Calculated properties

With HSE06 hybrid DFT, we obtain for VTa2Nb2 in P-1 a computed band gap of 0.00 eV.